We ran DFT (PBEsol) on Zr2Si (dizirconium silicide) in I4/mcm, tetragonal and found that its crystallographic density Dx is 6.18 g/cm³, its energy above the lowest-energy combination of other phases is -39 meV/atom and its DOS at the Fermi level is 0.51 per eV per atom. In the lab, it shows a density of 5.99 g/cm³ (tetragonal, theoretical density).

We ran DFT (r2SCAN) on Ni48SiB15 in Cm, monoclinic (no spin) and found that its crystallographic density Dx is 8.42 g/cm³, its E_coh is 5.25 eV atom⁻¹ and its DOS at the Fermi level is 0.651 per eV per atom.

When CoAl15Sn8O32 in P1 is calculated with DFT (r2SCAN), the crystallographic density Dx is 4.04 g/cm³, the energy above the lowest-energy combination of other phases is 112 meV/atom and the E_coh is 5.71 eV atom⁻¹.

When Ga3CuHf3 in C2/m, monoclinic is calculated with r2SCAN+rVV10, the crystallographic density Dx is 11.15 g/cm³, the energy above the lowest-energy combination of other phases is 20 meV/atom, the E_coh is 5.29 eV atom⁻¹ and the DOS at the Fermi level is 0.62 per eV per atom.

When W7Sr24AsO48 in P-1, triclinic is calculated with r2SCANh, the crystallographic density Dx is 6.23 g/cm³ and the energy above the lowest-energy combination of other phases is 21 meV/atom.

When InTi3C2 in P63/mmc, hexagonal is calculated with DFT (r2SCAN), the crystallographic density Dx is 5.84 g/cm³, the energy above the lowest-energy combination of other phases is -16 meV/atom, the E_coh is 6.16 eV atom⁻¹ and the DOS at the Fermi level is 0.28 per eV per atom.

When KDyZnSe3 in Cmcm is calculated with r2SCAN+rVV10, the crystallographic density Dx is 5.22 g/cm³ and the energy above the lowest-energy combination of other phases is 18 meV/atom.

We ran r2SCAN+rVV10 on chalcopyrite CdSnP2 in I-42d and found that its crystallographic density Dx is 4.82 g/cm³, its energy above the lowest-energy combination of other phases is -31 meV/atom and its E_coh is 3.14 eV atom⁻¹. As measured, it has a density of 4.86 g/cm³ (chalcopyrite, from lattice constants).